[r²SCAN+rVV10] N,N'-di-tert-butylacetamidine adsorbed on bare Cu(111), coverage 0.67 per nm², intact (remark: this method missed its lab check): adsorption energy (negative if bound) = -1.07 eV
[DD-RSH-CAM] 2H-molybdenum(IV) selenide, N interstitial defect (remark: not converged with the cell's size; a lower state may be missing; this method missed its lab check): transition level above valence band (+1/0) = 0.23 eV, transition level below conduction band (+1/0) = 1.15 eV
[DFT-r2SCAN] ruthenium silicide Ru2Si [Pnma], Cl substituting for Si: relaxation volume (192-site supercell) = 2.0 Å³, distance from the defect atom to the nearest Ru atom = 2.37 Å, displacement of the Cl defect atom from the center of its site = 0.14 Å, Bader charge of the Cl defect atom = -0.53 e
[RPBE//rev-vdW-DF2] reaction star-C4* → CCC* + C* on Al/Co-terminated CoAl(110), star-C4: three bare carbon atoms around a fourth (remark: the program warned about an electronic state): activation barrier from the adsorbed reactant = 0.67 eV
[DFT-r2SCAN] amorphous InGaZnO4, O atom (bonded to 2 In and 2 Zn; 3.53 Å from the defect) at interstitial H (charge -1; as a hydroxyl; nearest metals Ga at 2.5 Å, In at 2.7 Å, In at 2.9 Å, In at 2.9 Å and Zn at 3.0 Å) (remark: such values missed their lab check; a learned potential made the glass; it may ionize in a larger cell; metals trap two of the electrons, and in HSE06 such forms are almost never as stable as charge +1; includes a lasting rearrangement of the glass): quadrupole coupling C_Q of ¹⁷O = 1.88 MHz, field-gradient asymmetry η = 0.79
[DFT-HSE06] wurtzite ZnO with Ti on 2.08% of the cation sites and compensating vacancies on 2.08% of the cation sites, stress-free, one quasi-random Zn46TiO48 cell, single domain (remark: not checked against measurements): piezoelectric constant e33 = 1.14 C/m², piezoelectric constant e31 = -0.56 C/m², piezoelectric constant e15 = -0.41 C/m², piezoelectric constant e31,f of a clamped film = -1.10 C/m²
[ωB97M-V//ωB97X-D3(BJ)] gaseous BCl2(OPh), name: dichloro(phenoxy)borane: C 2p share of the orbital emptied by vertical ionization = 88 %, O 2p share of the orbital emptied by vertical ionization = 8 %, root-mean-square radius of the orbital emptied by vertical ionization = 1.9 Å
[PBEsol on HSE06 geometries] monoclinic hafnium(IV) oxide, W substituting for Hf, charge +1, spin 1/2, about C1 symmetry: net spin on all the Hf atoms = 0.06 electrons, net spin on all the O atoms = 0.25 electrons, net spin on all the W atoms = 0.69 electrons
[LAK ΔSCF on r²SCAN geometries] amorphous In2O3, In atom (with a share of the trapped electrons; neighbours O at 2.15, 2.17, 2.51 and 2.52 Å; nearest metal In at 3.09 Å; 1.71 Å from the defect) at an O vacancy (charge 0; the missing O was bonded to 3 In; nearest metals In at 1.7 Å, In at 2.1 Å, In at 2.3 Å, In at 3.3 Å and In at 4.0 Å) (remark: not checked against measurements; a learned potential made the glass; the structure isn't a minimum in HSE06; it may ionize in a larger cell): core-level In 3d binding-energy shift (relative to its element's mean in the defect-free film) = -0.35 eV
[r²SCAN+rVV10] Lu-substituted anatase TiO2 with 2 Lu on the Ti sublattice and 1 vacancy on the O sublattice per 16 f.u., lowest arrangement found, stress-free, space group P1, the ideal anatase cell's axes a ≤ b (remark: not checked against measurements; functionals disagree on whether it's polar; includes local shifts around the defects): mean polar displacement of Ti along a = 0.003 Å, mean polar displacement of Ti along b = 0.010 Å, mean polar displacement of Ti along c = 0.005 Å
[ωB97M-V//ωB97X-D3(BJ)] gaseous PO2I, name: iododioxophosphorus: I 5p share of the orbital emptied by vertical ionization = 87 %, O 2p share of the orbital emptied by vertical ionization = 12 %, root-mean-square radius of the orbital emptied by vertical ionization = 1.7 Å
[LAK on r²SCAN geometries] amorphous In-Ga-Zn oxide (In:Ga:Zn = 1:3:6), O atom (bonded to 1 In and 3 Zn; 2.73 Å from the defect) at an O vacancy holding one H (charge -1; as H on metal; the missing O was bonded to 1 Ga and 3 Zn; nearest metals Zn at 1.4 Å, Zn at 1.4 Å, Zn at 1.6 Å, Zn at 3.4 Å and Zn at 3.4 Å) (remark: such values missed their lab check; a learned potential made the glass; metals trap two of the electrons, and in HSE06 such forms are almost never as stable as charge +1): quadrupole coupling C_Q of ¹⁷O = 2.33 MHz